Calculations on MoO2Cl2 adsorbed on a full inhibitor layer of 1,3-diisopropylimidazol-2-ylidene (bound by IiPr + H* → C9H17N2*; 0.7 per nm²) on OH-terminated amorphous SiO₂ (4.1 OH nm⁻²) (A = 1.45 nm² per cell) with transition-state theory on rev-vdW-DF2//r2SCAN+rVV10 (remark: not checked against measurements; one patch of a glass that a learned potential made; the slab has a lower form; with estimated vibrations) yield an Arrhenius desorption activation energy of the intact molecule at 400 °C of 1.16 eV, a log10(k_des/s⁻¹) for molecular desorption at 250 °C of 6.1, a log10(k_des/s⁻¹) for molecular desorption at 400 °C of 8.6 and a log10(k_des/s⁻¹) for molecular desorption at 550 °C of 10.2.